crystal & space group & system & functional & result \\
\hline
ZrTaSi2 & R-3m, no. 166 & - & DFT-PBE & Debye temperature derived from elastic moduli 349.2 K \\
CdAgPO4 & Cmcm, no. 63 & (001) plane strained biaxially by -1.5%, remaining dimensions unchanged & HSE06@PBE & theoretical energy gap 2.81 eV \\